First-principles data

- Cd8SeS3Te4 (P3m1): PBE (remark: doubtful: it includes the strain energy of another functional's geometry) energy of mixing from Cd2STe and Cd2SeTe in the P3m1 structure 0.018 meV/atom
- Cd8Se3STe4 (P3m1): HSE06 (remark: doubtful: it includes the strain energy of another functional's geometry) energy of mixing from Cd2STe and Cd2SeTe in the P3m1 structure 0.131 meV/atom